DFT results

At the rev-vdW-DF2 level, HfBr4* dissociation to HfBr3* + Br* over Si-terminated HfSi(210) (lattice constants b < c < a) shows a length of the breaking Hf-Br bond in the transition state of 3.53 angstrom, an abs(ν_imag) at the TS, rigid slab of 69 1/cm, a Bader charge on the adsorbate in the transition state (net) of -0.79 e and a zero-point energy contribution to the forward activation barrier of -0.01 eV.